First-principles data

NaO(100) (Immm), 12.5 Å film by DFT-r2SCAN => VBM depth below vacuum 3.32 eV
Y2CoAg (P4/mmm), (110) surface, 9.5 Å film by DFT-PBEsol => maximum site-projected spin moment 0.000 μ_B
CaYZn<sub>4</sub>(100) (Immm), 8.8 Å film by DFT-PBEsol => E<sub>vac</sub> − E<sub>F</sub> 3.75 eV
BaGaPd<sub>2</sub>(11-20) (P6<sub>3</sub>/mmc), 8.8 Å film by DFT (LDA) => N(E) within ~0.2 eV of E<sub>F</sub> 0.516 states/eV per atom